First-principles data

At the DFT (r2SCAN) level, La2Rh4SnP3 in #115 shows a number of 5s electrons per tin atom in filled states of 1.3, an occupied Sn 5s band centre relative to EF of -7.87 eV, a number of 5p electrons per tin atom in filled states of 2.4, an occupied Sn 5p band centre relative to EF of -3.85 eV, a number of 3p electrons per phosphorus atom in filled states of 3.5 and an occupied P 3p band centre relative to EF of -4.47 eV.